We ran PBEsol on WRuSi₂ in P6̄m2, no. 187 and found that its elastic stiffness coefficient c13 is 199.5 GPa, its elastic stiffness coefficient c33 is 409.9 GPa, its elastic stiffness coefficient c44 is 174.4 GPa, its unscreened plasma energy averaged over polarisation directions is 4.320 eV, its ωp (basal plane) is 4.884 eV and its ωp ∥ c is 2.880 eV. We ran PBEsol on LaSb₂O₄Br in P4/mmm, no. 123 and found that its elastic stiffness coefficient c13 is 33.54 GPa, its elastic stiffness coefficient c33 is 85.65 GPa, its elastic stiffness coefficient c44 is 20.36 GPa, its Hill-averaged Poisson ratio is 0.282, its longitudinal wave speed cL in a polycrystal is 4.348 km s⁻¹ and its transverse wave speed cT in a polycrystalline solid is 2.394 km s⁻¹. We ran PBEsol on Be2HgZnTe4 in P3m1 and found that its elastic stiffness coefficient c13 is 29.41 GPa, its elastic stiffness coefficient c33 is 117.4 GPa, its elastic stiffness coefficient c44 is 19.63 GPa, its Hill-averaged Poisson ratio is 0.293, its longitudinal wave speed cL in a polycrystal is 3.651 km s⁻¹ and its transverse wave speed cT in a polycrystalline solid is 1.975 km s⁻¹. We ran PBEsol on RbSnP in P3m1 and found that its elastic stiffness coefficient c13 is 15.44 GPa, its elastic stiffness coefficient c33 is 46.42 GPa, its elastic stiffness coefficient c44 is 14.10 GPa, its Hill-averaged Poisson ratio is 0.261, its longitudinal wave speed cL in a polycrystal is 3.519 km s⁻¹ and its transverse wave speed cT in a polycrystalline solid is 2.000 km s⁻¹.